First-principles data

We ran GFN1-xTB (tight binding) on W4SeS7 (Cm) (-3% biaxial strain in the (100) plane, other dimensions held) (remark: doubtful: it relaxed to a cell whose proportions differ from the given one's by over 8%) and found that its electron effective mass is 0.55 m0.
When MgCdSnGeO6 (R3) (+3% (0001) biaxial strain, out-of-plane dimension fixed) is calculated with DFT (PBEsol), the electron effective mass is 0.20 m0.
We ran DFT (PBE) on AlB3N4 (P-4m2) (biaxial ε_∥ = +3%, (110) plane) and found that its electron effective mass is 0.49 m0.
We ran r2SCAN meta-GGA on β-Si3N4 (P63/m) and found that its electron effective mass is 0.49 m0. When Si3N4 (amorphous) is measured, the electron mass is 0.5 m_e (film, approximate value).
When ZrSn2SiO8 (Cmm2) is calculated with r2SCAN meta-GGA, the electron effective mass is 0.36 m0.
When Si2GeO6 (C222) (+1.6% biaxial strain in the (001) plane, other dimensions held) is calculated with DFT (PBEsol), the electron effective mass is 0.53 m0.
We ran DFT (PBEsol) on ZB gallium arsenide (-3% (001) biaxial strain, out-of-plane dimension fixed) and found that its electron effective mass is 0.05 m0. Experimentally, unstrained GaAs (zincblende, F-43m) has an electron mass of 0.068 m_e.
When Y2AlN3 (C2/m) is calculated with DFT (PBE) (remark: doubtful), the electron effective mass is 0.26 m0.
We ran r2SCAN meta-GGA on chalcopyrite ZnGeP2 (I-42d) (-3% biaxial strain in the (001) plane, other dimensions held) and found that its electron effective mass is 0.33 m0.
We ran r2SCAN+rVV10+SOC on SnBeS2 (P-6m2) and found that its electron effective mass is 1.00 m0.
When ordered ZnSe0.5Te0.5 (R3m) is calculated with LAK, the electron effective mass is 0.14 m0.
When a sheet of HfZrSe4 (+3% uniaxial strain along a shortest lattice vector) is calculated with r2SCAN meta-GGA, the electron effective mass is 0.37 m0.
We ran DFT (PBEsol) on BaSrHf2O6 (P4/mmm) (biaxial ε_∥ = +1.6%, (110) plane) and found that its electron effective mass is 0.46 m0.
We ran mBJ on In2GaAlO6 (P-6m2) and found that its electron effective mass is 0.35 m0.
We ran DFT (PBEsol) on LaScAl2O6 (P21/c) and found that its electron effective mass is 0.57 m0.
We ran r2SCAN+D3(BJ)-ATM on beta-indium monoselenide (P63/mmc) (-4.5% (0001) biaxial strain, out-of-plane dimension fixed) and found that its electron effective mass is 0.14 m0. As measured, unstrained InSe (phase not stated) has an electron mass of 0.143 m_e.